First-principles data

When Zn2SeTe [R3m] is calculated with evGW0@PBEsol, the calculated minimum direct band gap is 1.564 eV. As measured, ZnSe0.5Te0.5 (alloy, F-43m) has a band gap of 2.3 eV.